Calculated properties

We ran PBEsol + defect scattering theory on substitutional O (O_Al) in the off-centre configuration in Al$_{3}$Ti (titanium trialuminide) in I4/mmm (Al site (2b) in the TiAl3-type structure) (remark: not checked against measurements) and found that its isotropic average of the dilute-limit defect resistivity per at.% is 31.1 μΩ cm per at.%. We ran LAK + defect scattering theory on a substitutional nickel dopant (Ni$_{Ta}$) in Ta (elemental tantalum) in Im-3m and found that its dρ_0/dc (c → 0) is 4.16 μΩ cm per at.%. When interstitial tungsten (W$_{i}$) in CoSi$_{2}$ (cobalt disilicide) in Fm-3m is calculated with PBEsol + defect scattering theory (remark: not checked against measurements), the dρ_0/dc (c → 0) is 13.5 μΩ cm per at.%. We ran PBEsol + defect scattering theory on the aluminum self-interstitial (Al$_{i}$) in Al$_{4}$Ca in I4/mmm (remark: not checked against measurements; less reliable, as a host atom has left its site) and found that its isotropic average of the dilute-limit defect resistivity per at.% is 21.0 μΩ cm per at.%. We ran PBEsol + defect scattering theory on substitutional N (N_Si) in the off-centre configuration in HfSi$_{2}$ (hafnium disilicide) in Cmcm (Si site, Wyckoff 4c, nearest neighbor Si, d$_{NN}$ = 2.58 Å) (remark: not checked against measurements) and found that its isotropic average of the dilute-limit defect resistivity per at.% is 55.6 μΩ cm per at.%. When interstitial B in Cu in Fm-3m is calculated with PBEsol + defect scattering theory, the dρ_0/dc (c → 0) is 4.60 μΩ cm per at.%. When Te on Ru's site in Ru in P63/mmc is calculated with RPBE + defect scattering theory, the isotropic average of the dilute-limit defect resistivity per at.% is 8.94 μΩ cm per at.%. When boron replacing silicon (B$_{Si}$) in MoSi$_{2}$ (moly disilicide) in I4/mmm is calculated with LAK + defect scattering theory (remark: not checked against measurements; only the initial slope, as a whole at.% may add far less; may not be converged with the cell's size), the isotropic average of the dilute-limit defect resistivity per at.% is 21.3 μΩ cm per at.%.